Task: estimate the evGW0 from r2SCAN result for alpha-LiGaO$_2$.
Answer: smallest direct gap from eigenvalue self-consistent GW0 7.39 eV
In the lab, LiGaO2 (orthorhombic, Pna21) shows a band gap of 5.6 eV.

Q: What does evGW0 from r2SCAN give for Na$_3$SbO$_4$ (P2/c)?
A: The smallest direct gap from eigenvalue self-consistent GW0 is 5.64 eV.

Q: What does evGW0 from r2SCAN give for BaZr(BO$_3$)$_2$ (R-3c)?
A: The smallest direct gap from eigenvalue self-consistent GW0 is 7.66 eV.

Q: What does evGW0 from r2SCAN give for chalcopyrite ZnSiAs$_2$ (I-42d)?
A: The smallest direct gap from eigenvalue self-consistent GW0 is 1.98 eV.
Experiment gives it a smallest direct gap of 2.13 eV (300 K, A transition, electroreflectance).